At the SevenNet-0 (machine-learned potential) level, Ag2SnAs2 [P-3m1, #164] shows a B_0 of 57 GPa. According to LDA (VWN), Ir3Sn [Pm-3m] has a calculated bandgap energy of 0.00 eV. According to HSE06, KDyO2 [R-3m, #166] has a calculated bandgap energy of 0.00 eV. According to PBEsol, Ni2TeSe3S3 [P-31m, #162] (superlattice with a 2 + 2 repeat) has a DOS near E_F (about ±0.4 eV) of 0.581 states/eV per atom.